DFT (r2SCAN) predicts that V at the Cu(111)/TaN(0001) coincidence interface with Ta-terminated WC-type TaN (one solute atom per 0.66 nm², matched at 4:3 surface cells, rotated by 30°, TaN strained by -0.6% and -0.6%) (remark: not checked against measurements; an idealized interface, with no sites tried inside the TaN) has an E_seg at the most favorable segregation site, relative to a substitutional site in bulk Cu (negative if bound) of -0.50 eV.